Simulation summary

compound  space group  case  method  remark  result  experiment
Fe6SiSn2  P-62m  -  PBEsol+DMFT  -  largest local d moment surviving at long times in the paramagnet 1.855 μ_B; largest equal-time local magnetic moment of any d shell 2.305 μ_B; quasiparticle mass enhancement 4.176  -
CdSn3At8  Pm  -  hybrid DFT (HSE06)  doubtful: it includes the strain energy of another functional's geometry  ΔHf -0.80 eV/atom  -
In6AlN7  R3m  -  PET-OMat-S (machine-learned potential)  -  modulus of rigidity (Hill average) 58.77 GPa; polycrystalline Young's modulus (Hill) 152.6 GPa; single-crystal elastic constant C11 215.2 GPa; single-crystal elastic constant C12 85.29 GPa; single-crystal elastic constant C13 70.09 GPa; single-crystal elastic constant C33 253.2 GPa  -
HfTi2N3  C2/m  -  DFT (PBEsol)  -  electronic density of states near the Fermi level (within about 0.4 eV) 0.383 states/eV per atom  -
Zr2S  Cmcm  -  DFT (PBEsol)  doubtful: the average over energy may be far from the value at the Fermi level itself, and can even change the other way  electronic density of states near the Fermi level (within about 0.4 eV) 0.601 states/eV per atom  -
Mn3FeP2  Pmc21  neutral Mn vacancy (15-fold site), 24-atom cell  DFT (PBEsol)  -  average outward displacement of the defect's nearest neighbors -0.006 angstrom; maximum host-atom displacement Δr_max 0.102 angstrom  -
Sn2PtS6  C2/m  nanosheet, number of layers: 1  rev-vdW-DF2  -  ΔHf -0.45 eV/atom  -
Rh6PtGa  C2/m  neutral Pt-on-Rh antisite (next to 3 Ga, 1 Pt and 8 Rh), 32-atom cell, from the pure elements  DFT (r2SCAN)  -  E_f -0.03 eV  -
Ag4HgGe2S7  Cc  Bi_S (site 2 of 7), 1/14 substitution  DFT (PBEsol)  doubtful  M_tot per cell 0.222 μ_B; largest atomic spin magnetic moment 0.045 μ_B  -
Ga3PAs2  P3m1  neutral As vacancy (site 1 of 4), 36-atom cell  B1WC  doubtful  M_tot per cell 1 μ_B; largest atomic spin magnetic moment 0.117 μ_B  -
In3GaSe2S2  P3m1  Al_In (site 4 of 6), 1/18 substitution  DFT-LDA  doubtful: it includes the strain energy of another functional's geometry  substitution energy -0.74 eV  -
NbSe2I2  -  nanosheet  HSE12  -  ionisation energy 6.07 eV  -
Al3InGa2Te6  Cm  -  SCAN  doubtful: it includes the strain energy of another functional's geometry  enthalpy of mixing ΔH_mix from the C2/m end members In2GaTe3 and Al2GaTe3 -0.806 meV/atom  -
Pb4SnTe5  Immm  neutral Cu_i, supercell of 30 atoms  hybrid DFT (HSE06)  -  computed max. energy gap near EF 0.877 eV; computed ε(lowest unoccupied) − ε(highest occupied) 0.000 eV  Pb0.8Sn0.2Te (alloy, Fm-3m): band gap = 0.21 eV (300 K, p-type, electrolyte contact, near-surface region, capacitance-voltage extrapolation)
Sc8Te  P-62m  neutral V_Sc (12-fold site), in the scandium-rich limit, using a cell of 27 atoms  r2SCAN+D3(BJ)-ATM+SOC  doubtful: it includes the strain energy of another functional's geometry  E_f 2.11 eV  -
TiTaMo2  Cmcm  -  rev-vdW-DF2  -  computed band gap Eg 0.00 eV  -